Computed values

SnSiO₄ (No. 65), (001) in-plane biaxial strain of -1%; DFT (PBEsol) (remark: without LO-TO splitting); highest phonon wavenumber at q = 0 (without LO–TO splitting): 847 cm^-1
RuAl (P4/mmm), on the lattice of RuNi; DFT (PBE) (remark: without LO-TO splitting); highest phonon wavenumber at q = 0 (without LO–TO splitting): 381 cm^-1